Simulation summary

HSE06 ΔSCF on r2SCAN+rVV10 geometries run on dimerized (100) surface of Si₀.₅Ge₀.₅ with (2×1) periodicity and one hydrogen atom adsorbed on each dimer atom, Si atom (in SiH3; bonded to 3 H, and to Si of the surface) of the adsorbed product of the step Si-H* + SiH3(NiPr2) → Si-SiH3* + HNiPr2, surface coverage 0.82 nm⁻² (remark: not checked against measurements; one random arrangement of the alloy; the product may have lower forms) finished: core-level Si 2p3/2 binding-energy shift (relative to Si bonded to 3 H and N in gaseous SiH3(NiPr2)) = -1.66 eV
PBEsol run on Al diffusion along the coincidence-site-lattice interface between Mo(110) and Ta-terminated WC-structured TaN(0001), domain-matched at 15:14 surface unit cells, 0.4° twist, TaN carrying strains of 1.4% and -0.7% (remark: the same calculation in r2SCAN missed its lab check; an idealized interface) finished: activation energy including any defect formation (along [-111]) = 4.57 eV, activation energy including any defect formation (along [1-12]) = 4.23 eV, activation energy in the easiest direction minus the bulk's = -0.04 eV, activation energy in the easiest direction minus the bulk's, plus the segregation energy = -0.18 eV
r²SCAN run on interstitial F near the a-Al₂O₃/a-InGaZnO₄ interface, 6.3 Å into the amorphous InGaZnO4 from interface 2, bonded to 2 In at charge +1, bonded to 2 In + 1 Zn at charge -1, Fermi level at the VBM of amorphous InGaZnO4, against F2 molecules (remark: one site in one model; includes a wider rearrangement of the stack; the defect moves or rebonds away from this site; not converged with the cell's size; its depth differs with its charge; not checked against measurements) finished: formation energy (charge -1) = -1.34 eV
r2SCAN-D4/SMD//B3LYP-D4 run on oxidation of the Ga–Sb bond in the GaSb cluster model GaCl₂(H₂O)-SbH₂ by Br₂ in aqueous solution, extra explicit H2O: 3, etchant: 1 mol/L, reaction type: multistep oxidation (remark: this method missed its lab check; a deeper minimum may come first, from which it would be higher; rough, as its top isn't a saddle; the metal has fewer neighbors than in many solids, so may react far more easily than its film; the metal may hold too few waters; ωB97M-V's barriers on metals are below measured ones) finished: Gibbs energy barrier at 25 °C (largest rise from the reactants or any minimum reached first) = 9.1 kJ/mol, log10 of the Eyring rate per bond in s⁻¹ (25 °C, 1 mol/L of etchant) = 11.2
HSE06 on r2SCAN geometries run on amorphous In-Zn oxide (In:Zn = 2:1), In atom (neighbours O at 2.14, 2.14, 2.21, 2.23, 2.26 and 2.29 Å; nearest metal Zn at 3.02 Å; 4.92 Å from the defect) at an O vacancy with one H 3.3 Å away (charge 0; as H on metal; the missing O was bonded to 1 In and 2 Zn; the metals nearest to the vacant site are In at 2.0 Å, In at 2.0 Å, In at 2.6 Å, In at 2.7 Å and In at 3.8 Å) (remark: a learned potential made the glass; it may ionize in a larger cell; this form is never the stable one in HSE06) finished: net s spin on the atom (in its PAW sphere) = 0.003 electrons, net p spin on the atom (in its PAW sphere) = 0.002 electrons, net d spin on the atom (in its PAW sphere) = 0.001 electrons
r2SCAN on HSE06 geometries run on diamond cubic Si [Fd3̄m, no. 227], complex of a tellurium substitutional and a gold substitutional, +1 charge state, spin-1, near-C_3v symmetry (remark: the ground state is unsure) finished: net spin on all the Au atoms = 0.33 electrons, net spin on all the Si atoms = 1.66 electrons, net spin on all the Te atoms = 0.01 electrons
r²SCAN run on hexagonal Re [P6₃/mmc, no. 194], self-supporting film (orientation (0001), thickness 4.02 nm), number of atomic layers: 18, T: 300 K, transport axis: [11̄00] (remark: not checked against measurements; a lower magnetic state may have been missed) finished: ballistic conductance per width = 53.3 G₀/nm, ballistic conductance per cross-sectional area = 1.03 ×10¹⁵ S/m², ratio to the bulk's ballistic conductance per area = 0.924, ratio to the bulk's conductivity (at the same constant relaxation time) = 0.893
DD-PBE0 on HSE06 geometries run on rutile GeO₂, substitutional technetium impurity at the germanium site, charge -1, spin 1, about D2h symmetry, nucleus: Ge with 6 O at 1.84 to 1.92 Å, 3.46 Å from the atom with the most spin, mean of 4 alike finished: quadrupole coupling eQVzz/h of ⁷³Ge = 24.8 MHz, net spin on the atom (in its Voronoi cell) = 0.005 electrons
rev-vdW-DF2 run on SiH3SiH2 adsorbed on Si-terminated IrSi(011) (axes b < a < c) precovered with 4.4 PF3 per nm², 1.57 nm² cell (remark: the surface itself rearranges; a bond is so stretched that an adsorbate may be little more than its pieces) finished: shortest bond from adsorbate Si to surface Ir = 2.31 Å, shortest bond from adsorbate Si to surface Si = 2.56 Å, shortest bond from adsorbate H to surface Si = 1.68 Å, longest Si-H bond length within the adsorbate = 1.66 Å
r2SCAN+rVV10 run on β-Si₃N₄(0001) functionalized with NH₂ at 6.0/nm² and NH at 6.0/nm², band of the antisymmetric Si-C stretch of CH3 bonded to Si (mixed with the rock of CH3 bonded to Si; the lower in wavenumber of 2 such; one mode per cell) at the reacting site after the step N-H* + SiMe2(NMe2)2 → N-SiMe2(NMe2)* + HNMe2, supercell cross-section 1.5 nm² (remark: the product may have lower forms) finished: mean length of the stretching bonds = 1.872 Å, Cartesian force constant between the bond's two atoms (along the bond) = 14.3 eV/Å², share of the named motion in the band = 48 %
LAK ΔSCF on r2SCAN geometries run on amorphous GaZnO_x (Ga/Zn = 1/2), Ga atom (with a share of the trapped electrons; neighbours O at 1.94, 1.94 and 2.02 Å; nearest metal Zn at 2.43 Å; 1.6 Å from the defect) at an O vacancy holding one H (charge -1; as H on metal; the missing O was bonded to 1 Ga and 2 Zn; nearest metals Zn at 1.5 Å, Ga at 1.6 Å, Zn at 1.9 Å, Ga at 3.2 Å and Zn at 3.2 Å) (remark: not checked against measurements; a learned potential made the glass; metals trap two of the electrons, and in HSE06 such forms are almost never as stable as charge +1; without the cell's charged background, about 0.2 eV higher per unit of positive charge) finished: core-level Ga 2p binding-energy shift (relative to its element's mean in the defect-free film) = -0.58 eV
r²SCAN run on monoclinic HfO2 [P21/c], S on O's site next to Sn on Hf's site, charge 0, on the O site with 3 Hf at 2.04 to 2.14 Å (remark: such values missed their lab check) finished: initial-state O 1s binding-energy shift from the perfect crystal (one atom 3.3 Å from the defect's centre) = 0.07 eV, initial-state O 1s binding-energy shift from the perfect crystal (one atom 3.4 Å from the defect's centre) = -0.06 eV, initial-state O 1s binding-energy shift from the perfect crystal (one atom 3.6 Å from the defect's centre) = -0.12 eV, initial-state O 1s binding-energy shift from the perfect crystal (mean over 2 atoms 3.8 Å from the defect's centre) = -0.02 eV, initial-state O 1s binding-energy shift from the perfect crystal (one atom 4.8 Å from the defect's centre) = -0.17 eV, initial-state O 1s binding-energy shift from the perfect crystal (one atom 4.9 Å from the defect's centre) = 0.19 eV